DFT results

orthorhombic PaAgTlTe3 [Cmcm, #63] by r2SCAN+rVV10 → closest Ag–Te contact distance 2.78 Å, closest Pa–Te contact distance 3.11 Å, closest Tl–Te contact distance 3.48 Å